First-principles data

* Ti6C [R-3], (0001) surface: r²SCAN surface energy 2.29 J/m²
* MnFeSn [Pnma], (110) surface: r²SCAN surface energy 1.00 J/m²
* MgZn2Se3 [Imm2], (010) surface: r²SCAN surface energy 0.42 J/m²
* K8Ag2MoS8 [C2], (10-1) surface: r²SCAN (remark: perhaps lowered by a distortion) surface energy 0.32 J/m²
* α-LiAlO2 [R-3m], (10-14) surface: r²SCAN surface energy 1.12 J/m²
* Co4RhGa8 [P4/mmm], (211) surface: r²SCAN surface energy 1.49 J/m²
* orthorhombic perovskite calcium manganite, (010) surface: r2SCAN+U (remark: may be polar) surface energy 1.45 J/m²
* BiTaO5 [Cc], (010) surface: r²SCAN surface energy 0.81 J/m²
* MnWN2 [P6_3/mmc], (10-10) surface: r²SCAN (remark: perhaps lowered by a distortion) surface energy 2.45 J/m²
* Ta3W [P4/mmm], (111) surface: r²SCAN surface energy 2.97 J/m²
* wurtzite lithium iodide, (10-10) surface: r²SCAN surface energy 0.15 J/m²
* BaLa3Y2ScHfO12 [P-1], (212) surface: r²SCAN surface energy 1.14 J/m²
* cubic Laves phase YCo2, (111) surface: r²SCAN surface energy 1.37 J/m²
* SrCaScRuO6 [P2_1], (001) surface: r²SCAN surface energy 1.34 J/m²
* forsterite (magnesium orthosilicate) [Pnma], (121) surface: r²SCAN surface energy 1.53 J/m²
* NbRe2Rh5 [Pmmn], (100) surface: r²SCAN surface energy 2.66 J/m²
* CrPt [C2/m], (100) surface: r²SCAN (remark: perhaps lowered by a distortion) surface energy 1.68 J/m²
* GaSnSb [P6_3mc], (10-10) surface: r2SCAN+rVV10 surface energy 0.60 J/m²
* Ti3CrSn8 [C2], (021) surface: r²SCAN surface energy 0.77 J/m²
* Mn2Al5 [P4/mbm], (310) surface: r²SCAN (remark: perhaps lowered by a distortion) surface energy 1.39 J/m²
* CsBiTe2 [R-3m], (10-11) surface: r2SCAN+rVV10 surface energy 0.34 J/m²
* KTlBr4 [I4_1/a], (112) surface: r2SCAN+rVV10 surface energy 0.18 J/m²
* Ca3Pm3TlSnN2 [R-3m], (11-20) surface: r2SCAN+rVV10 surface energy 1.20 J/m²
* S [R-3], (52-70) surface: r2SCAN+D4 surface energy 0.16 J/m²
* Sr2AlGeRu2O10 [P2/c], (100) surface: r²SCAN surface energy 0.99 J/m²
* Co2Rh [Pnma], (111) surface: PBEsol surface energy 2.66 J/m²
* MgMo3Co4Ge4 [P-43m], (110) surface, no spin: r2SCAN+rVV10 surface energy 2.64 J/m²
* Pb2Cd4HfO8 [I4/mmm], (103) surface: r²SCAN surface energy 0.44 J/m²
* Ni8Sn [I4/mmm], (211) surface: PBEsol surface energy 2.20 J/m²
* NiAlBO4 [Pnma], (112) surface: r²SCAN surface energy 1.58 J/m²
* Nb2VMn3 [R-3m], (10-17) surface: r²SCAN surface energy 2.68 J/m²
* tristrontium silicate [P4/ncc], (211) surface: r²SCAN surface energy 1.20 J/m²